At the r2SCAN on HSE06 geometries level, a Si-for-Hf substitution next to a W-for-Hf substitution in ordered Hf$_{0.5}$Zr$_{0.5}$O$_2$ (#7) (polar orthorhombic phase, Hf and Zr in alternate (001) planes, charge 0, spin 1, about C1 symmetry, nucleus: Zr with 7 O at 2.11 to 2.30 Å, 3.36 Å from the atom with the most spin) (remark: hardly checked against measurements for such a metal; the isotropic part lacks core polarization; in a test radical the isotropic part was over 25% off the all-electron value) shows a b(⁹¹Zr) (axial hf coupling, A∥ = a + 2b) of -0.47 MHz.
According to r2SCAN-D4/SMD//B3LYP-D4, wet-chemical oxidation of the Ge-Ge bond in the germanium model cluster Ge(GeH$_3$)$_2$(OH)-GeH$_3$ by aqueous H$_2$O$_2$ containing NH$_3$ (alternative pathway (not the lowest found), one-step oxidation, +3 explicit H2O, 1 M etchant preassociated) (remark: this method missed its lab check; ωB97M-V's barriers for Ge and SiGe are far above those from measured etch rates) has an overall free-energy barrier ΔG‡ (25 °C, largest climb from the reactants or any earlier minimum) of 61.8 kJ mol⁻¹.
At the spin-polarized r2SCAN+rVV10 on geometries relaxed without spin level, the VN/o-Hf$_{0.5}$Zr$_{0.5}$O$_2$/VN stack in short circuit ((001)-oriented Pca2_1 film, N-terminated (111) electrodes) (8 cation layers, ordered alloy, rock-salt VN strained to match the film, abrupt interfaces, single domain, polarization referenced to cubic fluorite) (remark: the same calculation in HSE06 missed its lab check; an electrode reconstructed; sensitive to spin) shows an n-type SBH (polarization into the interface) of 3.36 eV and a p-type Schottky barrier with polarisation pointing towards the interface of 1.31 eV.
According to PBEsol on r2SCAN+rVV10 geometries, a freestanding (111)-oriented cubic fluorite CeO$_2$ (Fm-3m) film 6 cation layers thick (dopants in the second cation layer: 1 Zr for Ce in a bare 1×2 cell of 102 Å²) (remark: the same calculation in r2SCAN+rVV10 missed its lab check) has a segregation energy from the film's middle (negative if favorable) of -0.023 eV per Zr.
According to r2SCAN+rVV10//rev-vdW-DF2, Cu(cyclo[CH2CH2CHCHCH2CHCHCH]) adsorbed on Al/Cu-terminated η2-CuAl(001) (axes b < c < a) (remark: the same calculation in rev-vdW-DF2 missed its lab check) has a formation energy referenced to solid Cu and gas-phase CH$_4$ and H$_2$ of 8.91 eV.
According to r²SCAN, near-interface oxygen vacancy in a-HfO$_2$/a-SiO$_2$, structural model 2 (5.3 Å into the amorphous SiO2 from interface 1, total charge 0, reaction: Si-Si + HF → Si-F + H-Si) (remark: one path at one site in one model; not checked against measurements) has an initial-state energy on the reaction path, measured from the bare neutral site and isolated HF of -0.35 eV, a TS energy referenced to the separated reactants, neutral site and gas-phase HF of 0.86 eV and an energy of the reaction-path end point relative to the neutral site and HF at infinite separation of -2.50 eV.
According to PBEsol ΔSCF on r2SCAN+rVV10 geometries, an O atom (bonded to H and C, and to Hf of the surface; donating an H bond to O) of intact adsorbed hexafluoroacetylacetone (enol) on bare, unpassivated (001) surface of the monoclinic polymorph of HfO$_2$ (at a coverage of 0.95/nm²) (remark: its lab check passed, but had no case like this; the surface is metastable, as it has a lower form; at best metastable, as a reacted form is lower; a bond of the surface opens) has a binding energy E$_b$ of the oxygen 1s level with respect to the vacuum level of the surface without adsorbates (calibrated to one measured line) of 538.45 eV and an O 1s binding energy shift relative to the substrate peak of 2.26 eV.
According to HSE06, an O dangling bond (backed by one Si) with F in place of the O near the interface of SiO2 on Si(110) (5.8 Å into the a-SiO$_2$ from interface 1) (remark: one site in one model) has an integrated spin density in charge state 0 of 0.00 Bohr magnetons, a F–Si bond length, the shortest bond of the F atom, in charge state 0 of 1.576 Å and a Q(F) from IAO analysis, charge state 0 of -0.54 e.
According to BEEF-vdW on rescaled rev-vdW-DF2 geometries, substitutional Mg on one Si site 5.6 Å below the Si-terminated ZrSi$_2$(021) surface (axes c < a < b) (remark: the same calculation in rev-vdW-DF2 missed its lab check on pure metals) has a substitution energy of Mg for Si relative to bulk Mg and bulk Si of 1.46 eV.
At the PBEsol + Kubo-Greenwood level, Ar randomly substituted for Ir in Ir (#225) (c = 2.9/100 per lattice site, no phonons, direction-averaged) shows a residual resistivity ρ$_0$ of 15.7 μΩ-cm and a ρ$_{res}$/c (c = defect concentration) of 5.4 μΩ cm per % of sites.
According to PBE0-D3(BJ)/SMD//B3LYP-D4, the Si(OH)$_3$-Si(GeH$_3$)$_3$ + HF reaction in water (Si-Si cleavage, SiGe cluster model) (explicit solvation by 3 further H2O, 1 mol dm⁻³ etchant, by an associative mechanism) (remark: this method missed its lab check) has a product-complex free energy at 25 °C, referenced to the free reactants of -83.2 kJ mol⁻¹.
According to RPBE on r2SCAN geometries, Re diffusing interstitially in C1 N1 Ti2 (#141) (chemically ordered alloy) (remark: not checked against measurements) has a migration energy along [100] of 1.06 eV, a 3D migration barrier of 1.40 eV and a dissolution energy of Re at the rate-limiting saddle point (reference: bulk rhenium) of 10.56 eV.
According to transition-state theory with Eckart tunneling on r2SCAN-D4//ωB97X-D3(BJ), the gas-phase oxidative addition TaHCp2 + CH3OH → TaH2(CH3O)Cp2 (remark: the same calculation in ωB97M-V missed its lab check on rates; needs a change of spin, so may be far slower; may be far slower at low pressure; a path in another spin may be far faster; strong spin-orbit coupling is left out) has a log10(k$_∞$/cm³ molecule⁻¹ s⁻¹) at 100 °C on the singlet surface of -13.7, a log10(k$_∞$/cm³ molecule⁻¹ s⁻¹) at 200 °C on the singlet surface of -14.0, a log10(k$_∞$/cm³ molecule⁻¹ s⁻¹) at 300 °C on the singlet surface of -14.1 and a log10(k$_∞$/cm³ molecule⁻¹ s⁻¹) at 400 °C on the singlet surface of -14.2.
According to r2SCAN+rVV10//rev-vdW-DF2, the reaction Al(CH3CH(CH2)CH3)(EtCp)* → Al(EtCp)* + CH3CH(CH2)CH3* on Al-terminated NiAl(100) (remark: the same calculation in rev-vdW-DF2 missed its lab check; an adsorbate's ring lies on the surface, and has nearly left its metal) has an activation energy from the adsorbed reactant of 0.49 eV.
According to r2SCAN+rVV10, one Hf atom on a free-standing 1H-WSe$_2$ sheet with a WSe3 vacancy complex cut from the top side, three Se neighbours of the missing W being absent (initial adsorption site, atom arriving from below) has a Bader charge of Hf of 1.60 e, a local magnetic moment on the Hf atom from Hirshfeld partitioning of 0.24 Bohr magnetons, a net spin moment of 2 Bohr magnetons, a shortest Hf-Se distance of 2.58 Å and a shortest Hf-W distance of 3.11 Å.
At the r2SCAN+rVV10 level, the etch step SOCl2(g) → 2 Cl (each on 1 Si) + SO (on 1 C and 1 Si) (SOCl2 breaking its S-Cl bond) on bare 4H-SiC(11-20) (1.07 nm² cell) (remark: not checked against measurements) shows a ΔE from the separated reactants to the product of -3.73 eV.
According to ωB97M-V/SMD//B3LYP-D4, the aqueous reaction H2O + SiF3(OAl(OH)2(H2O)) → SiF3(OH) + Al(OH)3(H2O) (undissociated molecules at 1 mol/L in pure water, no explicit solvent) (remark: checked against only a few measurements) has a change in Gibbs energy on reaction at 25 °C of 27.1 kJ mol⁻¹ and an electronic energy of reaction of 51.0 kJ mol⁻¹.
According to rev-vdW-DF2, the band of the Si-O stretch of OH bonded to Si (mixed with the bend of OH bonded to Si; the lower in wavenumber of 2 such; one mode per cell) at the reacting site before the step O-HfCl2(OH)* + H2O → O-HfCl(OH)2* + HCl (earlier: HfCl4 binds at O-H and loses Cl as HCl, then H2O replaces the grafted group's Cl with OH, releasing HCl) on (101)-oriented alpha-cristobalite SiO$_2$ with 4.9 Q3 Si-OH surface sites per nm² (1.6 nm² per periodic cell) has an average bond length for the stretching mode of 1.628 Å.
According to r2SCAN+rVV10//rev-vdW-DF2, the reaction Ru(Me-amd)(CO)* → Ru(CO)* + Me-amd* on Ru(10-15) precovered with 11.8 O per nm² (1.35 nm² cell, Me-amd: N,N'-dimethylacetamidinate) (remark: the same calculation in rev-vdW-DF2 missed its lab check on clean surfaces' barriers; the saddle has no imaginary mode on a rigid slab; the search may have missed a lower arrangement of the layer; DFT didn't follow the whole path) has an activation energy from the adsorbed reactant of 1.01 eV.
At the DD-PBE0 level, Cl on O's site in amorphous In-Ga-Zn oxide (In:Ga:Zn = 1:4:1) (at an O site originally bonded to Ga at 1.85 Å, Ga at 1.90 Å, Ga at 2.13 Å, Zn at 2.20 Å) (remark: a learned potential made the glass; not checked against measurements; one site in one model) shows a Fermi level, counted upwards from the conduction band minimum, at which the ion takes two electrons and parts into a neutral O vacancy and a distant ion (charge +1) of -0.43 eV.
According to HSE06, a Zn-for-Al substitution next to a Zr-for-Al substitution in wurtzite AlN (#186) (charge +1, spin 1/2, about Cs symmetry, nucleus: Zn with 4 N at 1.96 to 2.18 Å, part of the defect, 2.18 Å from the atom with the most spin) has a ⁶⁷Zn electric quadrupole coupling e²qQ/h of 48.8 MHz, an EFG asymmetry parameter η of 0.25, a N↑ − N↓ in the atom's Voronoi cell of 0.050 electrons, a spin-up minus spin-down s occupation in the atom's PAW sphere of -0.012 electrons, a p-projected spin magnetization within the atom's PAW sphere of 0.021 electrons and an integrated d spin density inside the atomic PAW sphere of 0.043 electrons.
According to DD-PBE0, O-site Cl in amorphous In-Ga mixed oxide ([In]:[Ga] = 1:5) (site: O, original first shell: 3 Ga at 1.91/2.06/2.07 Å + 1 In at 2.33 Å) (remark: a learned potential made the glass; not checked against measurements; one site in one model; includes a lasting rearrangement of the glass) has a Fermi level, counted upwards from the conduction band minimum, at which the ion takes two electrons and parts into a neutral O vacancy and a distant ion (charge +1) of 0.06 eV.
At the r2SCAN with semicore states level, a Zn atom (bonded to 4 O at 1.84 to 2.01 Å) in In-Ga-Zn oxide (amorphous, 3:1:1 metal atomic ratio) (sample 8, generated by quenching, no defect introduced) (remark: such values missed their lab check; a learned potential made the glass; the sign means little, as η is near 1) shows a zinc-67 quadrupolar coupling C_Q of 20.2 MHz.
According to HSE06, a Ga vacancy near the interface of pseudomorphic Al0.25Ga0.75N on GaN(0001) (1.0 Å into the GaN from interface 1, the Ga face, (0001), of GaN against Al0.25Ga0.75N, at a site bonded to 4 N, Fermi level at the VBM of GaN, against α-Ga) (remark: one site in one model; a hybrid's energy for a metal is a doubtful reference; not checked against measurements) has an E$_{form}$(q = 0) of 7.83 eV, an E$_{form}$(q = -1) of 9.21 eV, an E$_{form}$(q = -2) of 11.03 eV and an E$_{form}$(q = -3) of 13.24 eV.
According to HSE06, a C-for-O substitution in rutile SnO$_2$ (#136) (charge +3, spin 1/2, about C1 symmetry, nucleus: O with 1 C at 1.38 Å and 2 Sn at 2.25 to 2.29 Å, 1.38 Å from the atom with the most spin) (remark: this charge is never the stable one; a lower, rearranged state exists) has an a$_{iso}$(¹⁷O) of -4.03 MHz, an anisotropic ¹⁷O hyperfine coupling constant b (A∥ = a + 2b) of -8.42 MHz, a C$_Q$(¹⁷O) of -7.78 MHz, an EFG asymmetry parameter η of 0.23, a N↑ − N↓ in the atom's Voronoi cell of 0.048 electrons and a spin-up minus spin-down s occupation in the atom's PAW sphere of 0.001 electrons.
According to DD-PBE0 on HSE06 geometries, W on Ga's site in β-Ga2O3 (C2/m) (charge 0, spin 3/2, on the Ga site with 6 O at a mean 2.00 Å, about Cs symmetry, nucleus: Ga with 4 O at 1.83 to 1.87 Å, 3.33 Å from the atom with the most spin) has a C$_Q$(⁶⁹Ga) of 18.8 MHz and a N↑ − N↓ in the atom's Voronoi cell of 0.006 electrons.
According to rev-vdW-DF2, an ordered monolayer of the sulfonic acid C8H18O3S (R-SO3H → RSO3* + H*, R = octyl, H* on a surface anion) on bare GaN(10-10) surface (molecules packed at 3.04 per nm², 1 to a cell) (remark: this kind of calculation missed its lab check) has an adlayer thickness from the outermost atom of the uncoated surface to that of the adsorbates, disregarding hydrogen of 8.8 Å.
According to r²SCAN, an O atom (bonded to 1 In and 2 Ga; 2.87 Å from the defect) at an O vacancy (charge 0; the missing O was bonded to 3 Ga; nearest metals Ga at 1.5 Å, Ga at 1.5 Å, Ga at 2.4 Å, Ga at 3.0 Å and Ga at 3.0 Å) in amorphous oxide of In and Ga in the atomic ratio 1:2 (remark: such values missed their lab check; a learned potential made the glass) has a nuclear quadrupole coupling constant C_Q of ¹⁷O of 5.07 MHz and an EFG asymmetry parameter η of 0.79.
According to PBEsol, the band of the twist of CH2 bonded to C and Ru (mixed with the rock of CH2 bonded to C and Ru; 2 modes per cell) at the reacting site after the step Ru(dmbd)(CO)3 → Ru(dmbd)(CO)2* + CO* (dmbd = 2,3-dimethylbutadiene) on clean W(110) (1.1 nm² per periodic cell) (remark: such values missed their lab check in r2SCAN+rVV10; the product may have lower forms) has an intensity-weighted band centre (harmonic) of 748 cm-1.
At the RPBE on r2SCAN geometries level, Zr in solid solution in Nb1 Si2 (#180) (element-rich limits at μ$_i$ = μ$_i$(pure element) or where a vacancy formation energy reaches zero, other compounds neglected) (remark: the same calculation in r2SCAN missed its lab check; this route is in doubt) shows a Q (V_Nb mechanism, equilibrium, Nb-rich, from the most stable site) of 8.11 eV and an activation energy for Nb-vacancy-mediated diffusion at equilibrium under Si-rich conditions, referenced to the most stable site of 6.53 eV.
According to PBE0-D3(BJ)/SMD//B3LYP-D4, the aqueous-phase attack of the HF$_2$⁻ ion that cleaves the Si–N bond of SiF$_3$-N(SiH$_3$)$_2$ (a cluster representing silicon nitride) (associative alternative to the lowest reaction path identified, at 1 M etchant with 2 more explicit waters) (remark: this method missed its lab check; ωB97M-V's Si-N barriers are far below those from measured etch rates) has an overall free-energy barrier ΔG‡ (25 °C, largest climb from the reactants or any earlier minimum) of 37.2 kJ mol⁻¹.
According to r²SCAN, CdTe (F-43m) at a substitutional I doping level of 2.3×10²⁰ cm⁻³ (Te-site dopant fraction x = 1.56%) (neutral dopants in a periodic supercell, lattice constants fixed at the undoped r2SCAN+rVV10 values, without SOC) (remark: not checked against measurements) has a zone-folding-corrected Fermi velocity ratio v$_F$(doped)/v$_F$(undoped band) of 0.99, a fraction of spectral weight remaining in the unfolded band at the Fermi surface (FS) of 98 %, a projection of the band onto I atoms at the Fermi surface of 0.9 % and a projection of the pristine host band onto the atom the dopant replaces, at the Fermi surface of 0.9 %.